hexagonal Al7C3N3 in P63mc by r2SCAN => Im ε_inter at ħω = 0.5 eV 2.6, Im ε_inter at ħω = 0.75 eV 1.7, Im ε_inter at ħω = 1 eV 0.16, Im ε_inter at ħω = 1.25 eV 0.11, Im ε_inter at ħω = 1.5 eV 0.12, Im ε_inter at ħω = 2 eV 0.37
monoclinic Ag2Al2GeO6 in C2/m by r²SCAN + spin-orbit coupling => spin splitting of the valence band 0.00 meV, spin-splitting parameter α of the valence band 0.00 eV Å, magnitude of the conduction-band spin splitting 0.00 meV, conduction-band spin-splitting coefficient α 0.00 eV Å
Sr2Ag3GaAl4 in P-4m2 by r2SCAN => CIELAB lightness L* 85, a* (CIELAB colour) -2, CIE b* 15, metric chroma C*ab 15
rhombohedral CaIn2P2 in R-3m by r²SCAN+rVV10 => me* 0.28 mₑ
orthorhombic Y2Pt3Si5 in Ibam by r2SCAN => shortest Pt–Si bond length 2.37 Å, shortest Y–Si bond length 2.99 Å
cubic La3Y2Ga3O12 in Ia-3d by HSE06 => computed E_gap 4.79 eV
Ba2AgBi3 in Pmm2 by r²SCAN+rVV10 => worst-axis ρ0λ 59.4 ×10⁻¹⁶ Ω m²
RbNaBeI4 in P21/m by r²SCAN+rVV10 => 4p orbital population per Rb atom (occupied states) 6.0, occupied Rb 4p band center relative to the valence band maximum -10.20 eV, 5p orbital population per I atom (occupied states) 5.4, occupied I 5p band center relative to the valence band maximum -1.41 eV